Computed values

Ti(NH₂)Br₂ on the N/Ti-terminated (100) surface of TiN was studied in rev-vdW-DF2, where its N-H bond length within the adsorbate equals 1.02 Å. Within rev-vdW-DF2, MoO(NH)Cl₃* on the Mo/N-terminated β-Mo₂N(001) surface is found to have a N-H bond length within the adsorbate of 1.02 Å and a Mo-O bond length within the adsorbate of 1.84 Å. Within rev-vdW-DF2, Ta(NH)Br₃ on N-terminated ε-TaN(10-11) (remark: some starts fell apart, so it may be short-lived) is found to have a N-H bond length within the adsorbate of 1.04 Å.